Simulation summary

Within r²SCAN+rVV10, NaTl₂CuI₄ (I4̄2m) (no spin) is found to have a formation energy from the elements of -0.74 eV per atom.

CoNiP (P4/nmm) was studied in r2SCAN meta-GGA, where its formation energy from the elements equals -0.47 eV per atom.

Within r2SCAN meta-GGA, PtTiO4 (Cmmm) is found to have a formation energy from the elements of -1.96 eV per atom.

Within r²SCAN+rVV10, La2Cu2I (P-6m2) is found to have a formation energy from the elements of -0.68 eV per atom.

Within rev-vdW-DF2, orthorhombic calcium bromide is found to have a formation energy from the elements of -2.09 eV per atom. Measurements on it find a formation enthalpy of -682.8 kJ/mol.

TiGeO₄ (I4₁md) was studied in r2SCAN meta-GGA, where its formation energy from the elements equals -2.52 eV per atom.

Within r2SCAN meta-GGA, MoReB (Fmmm) is found to have a formation energy from the elements of -0.31 eV per atom.

Within r2SCAN meta-GGA, Na₂MgSnS₄ (P2/m) is found to have a formation energy from the elements of -1.19 eV per atom.

Within r2SCAN meta-GGA, PtBeSi (F-43m) is found to have a formation energy from the elements of -0.51 eV per atom.

Within r2SCAN meta-GGA, OsBe₃ (I4/mmm) is found to have a formation energy from the elements of -0.33 eV per atom.

Ruddlesden-Popper SrGd₂Al₂O₇ was studied in r2SCAN meta-GGA, where its formation energy from the elements equals -3.51 eV per atom.

SrPtAl (Pnma) was studied in r2SCAN meta-GGA, where its formation energy from the elements equals -0.89 eV per atom.

Within r2SCAN meta-GGA, Ca₄Rh₆TlP₆ (Im3̄m) is found to have a formation energy from the elements of -0.99 eV per atom.

Within r²SCAN+rVV10, Hg₃V₂O₈ (P2₁/c) is found to have a formation energy from the elements of -1.59 eV per atom.

CaAlSi (I4₁md) was studied in r²SCAN+rVV10, where its formation energy from the elements equals -0.44 eV per atom.

Within r²SCAN+D4, LiLuC (F4̄3m) is found to have a formation energy from the elements of -0.32 eV per atom.

Within r²SCAN+rVV10, In₂Se₂S (Cc) is found to have a formation energy from the elements of -0.67 eV per atom.

Within r²SCAN+rVV10, MgCr₂O₇ (magnesium dichromate) (R3̄) is found to have a formation energy from the elements of -2.05 eV per atom.

Within r2SCAN meta-GGA, K5Li5Sb2 (P3m1) is found to have a formation energy from the elements of -0.44 eV per atom.

Within r²SCAN+rVV10, PbBiAs (P3̄m1) is found to have a formation energy from the elements of -0.05 eV per atom.

ZnGa2O4 (Imma) was studied in r2SCAN meta-GGA, where its formation energy from the elements equals -1.96 eV per atom.

SbB4As3O16 (P-4) was studied in r²SCAN+rVV10, where its formation energy from the elements equals -1.84 eV per atom.

Within r2SCAN meta-GGA, Na₂TaNbS₄ (Pmma) is found to have a formation energy from the elements of -1.40 eV per atom.

CaTl₂P₂ (P6₃/mmc) was studied in r2SCAN meta-GGA, where its formation energy from the elements equals -0.46 eV per atom.

ThPo₂ (Pnma) was studied in r2SCAN meta-GGA, where its formation energy from the elements equals -1.05 eV per atom.

InCl (indium(I) chloride) (Cmcm) was studied in r²SCAN+rVV10, where its formation energy from the elements equals -1.00 eV per atom. Experimentally, InCl (cubic, P213) has a formation enthalpy of -0.964 eV/atom.

Si (Ia-3) was studied in r2SCAN meta-GGA, where its formation energy from the elements equals 0.19 eV per atom.

PbHfF₆ (Cmme) was studied in r2SCAN meta-GGA, where its formation energy from the elements equals -3.54 eV per atom.

BaGeSi (P3m1) was studied in r2SCAN meta-GGA, where its formation energy from the elements equals -0.50 eV per atom.

Within r2SCAN meta-GGA, Ca7Al5Si5H3 (P-6m2) is found to have a formation energy from the elements of -0.44 eV per atom.

Li₂Al₃Sn (P4/mmm) was studied in r2SCAN meta-GGA, where its formation energy from the elements equals -0.11 eV per atom.

Within r2SCAN meta-GGA, BaZnSi (P6₃/mmc) is found to have a formation energy from the elements of -0.47 eV per atom.